Calculations on V2STe3 (#164) with rVV10 yield a density of electronic states g(E) within roughly 0.4 eV on either side of the Fermi level of 0.599 states/eV per atom, a spin polarization near the Fermi level of -3.83 %, a GH of 18.34 GPa, an aggregate Young's modulus Y (VRH) of 47.11 GPa, an elastic stiffness c11 of 101.0 GPa and an elastic stiffness c12 of 34.40 GPa. Calculations on V4Au3 (#191) with HISS yield a density of electronic states g(E) within roughly 0.4 eV on either side of the Fermi level of 0.908 states/eV per atom. Calculations on In6S2Se2Te5 (#12) with OFR2 yield a density of electronic states g(E) within roughly 0.4 eV on either side of the Fermi level of 0.245 states/eV per atom. With optB88-vdW, we obtain for AlB2-type TaB2 a density of electronic states g(E) within roughly 0.4 eV on either side of the Fermi level of 0.345 states/eV per atom. With PBEsol, we obtain for HfV2Rh9 (#164) (-0.8% biaxial strain in the (0001) plane) a density of electronic states g(E) within roughly 0.4 eV on either side of the Fermi level of 0.702 states/eV per atom, a strain energy of 3.451 meV per atom and a mean biaxial stress (tension positive) of -5.107 GPa. Calculations on TaMo3Se7Te (#156) (at 3 GPa) with optB86b-vdW yield a density of electronic states g(E) within roughly 0.4 eV on either side of the Fermi level of 0.237 states/eV per atom. With v2-sregTM, we obtain for Sr2CoIrIn4 (#38) a density of electronic states g(E) within roughly 0.4 eV on either side of the Fermi level of 0.728 states/eV per atom. Calculations on SnGe5SiC (#6) with optB86b-vdW yield a density of electronic states g(E) within roughly 0.4 eV on either side of the Fermi level of 0.110 states/eV per atom. Calculations on Cu3Au-type HfPt3 with PBEsol yield a density of electronic states g(E) within roughly 0.4 eV on either side of the Fermi level of 0.120 states/eV per atom and a highest Γ-point phonon frequency of the simulation cell of 192.2 cm-1. With LDA, we obtain for SiGe5P6 (#8) a density of electronic states g(E) within roughly 0.4 eV on either side of the Fermi level of 0.074 states/eV per atom. Calculations on Co2Al3RuCu2 (#107) with LDA yield a density of electronic states g(E) within roughly 0.4 eV on either side of the Fermi level of 0.909 states/eV per atom, a spin polarization near the Fermi level of -7.57 % and a largest local magnetic moment (spin contribution) of 0.327 μ_B. Calculations on YMnRuSi2 (#119) with r²SCAN+rVV10 yield a density of electronic states g(E) within roughly 0.4 eV on either side of the Fermi level of 0.321 states/eV per atom, a spin polarization near the Fermi level of 16.69 %, a largest local magnetic moment (spin contribution) of 3.084 μ_B and a ΔH_mix relative to YMn2Si2 (I4/mmm) and YRu2Si2 (I4/mmm) of -43.99 meV per atom. With HSE06, we obtain for TaWPd6 (#65) a density of electronic states g(E) within roughly 0.4 eV on either side of the Fermi level of 0.360 states/eV per atom, a GH of 97.77 GPa, an aggregate Young's modulus Y (VRH) of 258.7 GPa, a highest Γ-point phonon frequency of the simulation cell of 243.9 cm-1, a ΔH_mix relative to TaPd3 (I4/mmm) and WPd3 (I4/mmm) of -7.701 meV per atom and a VRH Poisson's ratio of 0.323. With r²SCAN, we obtain for In3SbTe2 (#12) a density of electronic states g(E) within roughly 0.4 eV on either side of the Fermi level of 0.296 states/eV per atom. With rVV10, we obtain for NbMo5 (#10) a density of electronic states g(E) within roughly 0.4 eV on either side of the Fermi level of 0.561 states/eV per atom. Calculations on ZrTiV2S8 (#12) with OFR2 yield a density of electronic states g(E) within roughly 0.4 eV on either side of the Fermi level of 0.444 states/eV per atom, a spin polarization near the Fermi level of 76.47 % and a largest local magnetic moment (spin contribution) of 1.093 μ_B. Calculations on HfZr2N (#5) with r²SCAN yield a density of electronic states g(E) within roughly 0.4 eV on either side of the Fermi level of 0.568 states/eV per atom, a highest Γ-point phonon frequency of the simulation cell of 505.6 cm-1 and a ΔH_mix relative to Hf3N (P6322) and Zr3N (P6322) of 1.598 meV per atom. Calculations on ZrAgAl (#38) with rev-vdW-DF2 yield a density of electronic states g(E) within roughly 0.4 eV on either side of the Fermi level of 0.688 states/eV per atom. Calculations on TiMo3S2Se6 (#156) (-4.5% biaxial strain in the (0001) plane) with r²SCAN+rVV10 yield a density of electronic states g(E) within roughly 0.4 eV on either side of the Fermi level of 0.193 states/eV per atom. With LDA, we obtain for Nb3Ru6MnFe2 (#71) (remark: doubtful: the average over energy may be far from the value at the Fermi level itself, and can even change the other way) a density of electronic states g(E) within roughly 0.4 eV on either side of the Fermi level of 0.921 states/eV per atom. With HISS, we obtain for Ti3Ni2In (P4/mmm) a density of electronic states g(E) within roughly 0.4 eV on either side of the Fermi level of 0.518 states/eV per atom. With r²SCAN+D3(BJ), we obtain for V2HfWS8 (#25) a density of electronic states g(E) within roughly 0.4 eV on either side of the Fermi level of 0.343 states/eV per atom, a spin polarization near the Fermi level of 25.79 % and a largest local magnetic moment (spin contribution) of 0.975 μ_B. With LDA, we obtain for Ba3Sc2ZrS9 (#164) a density of electronic states g(E) within roughly 0.4 eV on either side of the Fermi level of 0.543 states/eV per atom. With AM05, we obtain for ZrTi4Mn (#2) a density of electronic states g(E) within roughly 0.4 eV on either side of the Fermi level of 1.055 states/eV per atom.